Computed values

- LiZn$_2$GaO$_4$ (space group I-42m): PBEsol incompressibility 117 GPa
- Al$_2$O$_3$ (space group R-3): PET-OMAD-S (machine-learned potential) incompressibility 194 GPa [experiment: Al2O3 (phase not stated): bulk modulus 252 GPa (300 K, isothermal)]
- TlCdInCl6 (space group P312): PET-MAD-S 1.6 (machine-learned potential) incompressibility 19 GPa
- In$_3$PAsSb (space group Imm2): PET-MAD-S 1.6 (machine-learned potential) incompressibility 54 GPa